Formula, System, Functional, Remark, Arrhenius activation energy of the reaction from the adsorbed state at 250 °C [eV], log10 of the prefactor of the reaction from the adsorbed state in s⁻¹ at 250 °C, "Common logarithm of the forward reaction rate coefficient (per second, from the adsorbed state) at 250 °C", Base-10 logarithm of the reverse rate coefficient in s⁻¹ at 250 °C, "log10 of the forward rate per site in s⁻¹ at 250 °C, ignoring the reverse reaction"
amorphous SiO2 with 4.1 OH per nm², "reaction O-H* + Ru(C6H6)(chd) → O-Ru(C6H6)(chd·H)* (Ru(C6H6)(chd) = (benzene)(1,3-cyclohexadiene)ruthenium) at a full inhibitor layer of (dimethylamino)trimethylsilane (bound by SiMe3(NMe2) + H* → SiC3H9* + C2H7N; 2.8 per nm²), less one molecule per cell,, 1.45 nm² cell, gas at 10 Pa", transition-state theory on r2SCAN+rVV10, not checked against measurements; an unconfirmed saddle; one patch of a glass that a learned potential made; the slab has a lower form; with estimated vibrations, 1.33, 12.5, -0.3, 7.2, -8.3